Computed values

B19 WIr; DFT-PBE; formation energy -0.31 eV per atom
Fe2 Ni1 (space group Fm-3m, No. 225); DFT-r2SCAN; formation energy 0.39 eV per atom
Ba1 Mo1 O8 Sr2 Ti1 (space group R3m, No. 160); DFT-PBE (remark: doubtful: it includes the strain energy of another functional's geometry); formation energy -2.75 eV per atom
Ba1 O6 Sn1 Zr2 (space group Pmm2, No. 25); DFT-PBEsol; formation energy -2.96 eV per atom
Fe2 V1 (space group P-3m1, No. 164); RPBE (remark: doubtful: it includes the strain energy of another functional's geometry); formation energy 0.24 eV per atom
Bi1 O6 Ru1 Sc2 (space group R3, No. 146); LAK (remark: doubtful: it includes the strain energy of another functional's geometry); formation energy -2.46 eV per atom
In2 O3 (space group C2/m, No. 12); DFT-PBE; formation energy -1.50 eV per atom [measured: In2 O3 (Ia-3): formation enthalpy -221.3 kcal/mol (298 K)]
Cl1 Mn2 P1 (space group Cm, No. 8); DFT-r2SCAN (remark: doubtful: it includes the strain energy of another functional's geometry); formation energy -0.82 eV per atom
15R-ZnS (space group R3m); DFT-PBEsol; formation energy -0.81 eV per atom [measured: ZnS (F-43m): formation enthalpy -205.98 kJ/mol, or -1.0674 eV/atom (298 K, more stable of two crystalline forms)]
Sb2 Si1 Sr1 (space group P3m1, No. 156); MACE-MPA-0 (machine-learned potential) (remark: doubtful: it relaxed to a cell whose proportions differ from the given one's by over 8%); formation energy -0.01 eV per atom
Fe1 In1 O6 Sr3 (space group R-3c, No. 167); PBE+U; formation energy -2.58 eV per atom
RuMn3N (space group C2); PET-OMat-S (machine-learned potential) (remark: not the ground state; doubtful: it relaxed to a cell whose proportions differ from the given one's by over 8%); formation energy 0.07 eV per atom
ordered Ta0.5Nb1.5CN (space group R-3m, No. 166); MACE-MPA-0 (machine-learned potential); formation energy -0.75 eV per atom
HfTaC2 (space group R-3m); revPBE; formation energy -0.88 eV per atom
MnFeGa (space group P63/mmc); DFT-PBEsol; formation energy -0.01 eV per atom
P1 Sb1 Sr1 (space group P4/nmm, No. 129); DFT-PBEsol; formation energy -0.69 eV per atom
ordered Sn0.5Ge0.5Si2As4 (space group Pm, No. 6); DFT-PBE; formation energy 0.17 eV per atom
O8 Ta3 V1 (space group Cmmm, No. 65); vdW-DF-C09 (remark: doubtful: it includes the strain energy of another functional's geometry); formation energy -2.89 eV per atom
C49 TiGe2; optB88-vdW; formation energy -0.31 eV per atom
N8 Nb7 Ti1 (space group P2/m, No. 10); WC; formation energy -1.49 eV per atom
In2SeS (space group P-6m2); DFT-r2SCAN (remark: doubtful: it includes the strain energy of another functional's geometry); formation energy -0.69 eV per atom
Pt1 S1 Te1 (space group P-6m2, No. 187); PBE+D3(BJ); formation energy 0.00 eV per atom
Al1 As1 B2 P2 (space group I-4m2, No. 119); r²SCAN+D3(BJ) (remark: doubtful: it includes the strain energy of another functional's geometry); formation energy -0.26 eV per atom
Se2 Sn1 (space group I4/m, No. 87); SCAN (remark: doubtful: it includes the strain energy of another functional's geometry); formation energy -0.25 eV per atom [measured: Se2 Sn1 (P-3m1): formation enthalpy -124.7 kJ/mol (298 K)]